Simulation summary

compound; symmetry; functional; result; expt.
Cd2B2O5; P-1; r2SCAN; "density 5.14 g/cm³; energy above competing phases -3 meV/atom; cohesive energy 5.25 eV/atom"; -
BaUO₄; Pbcm, #57; r2SCAN; "density 7.49 g/cm³; energy above competing phases -70 meV/atom; cohesive energy 6.59 eV/atom"; density 7.56 g/cm³ (orthorhombic, 298 K)
Pd₁₃Al₂; P1̄, #2; r2SCAN; "density 10.81 g/cm³; energy above competing phases 19 meV/atom; cohesive energy 4.38 eV/atom; states at Fermi level 1.06 per eV per atom"; -
double perovskite Ba₂MnWO₆; -; r2SCAN+U; "density 7.28 g/cm³; energy above competing phases -59 meV/atom"; -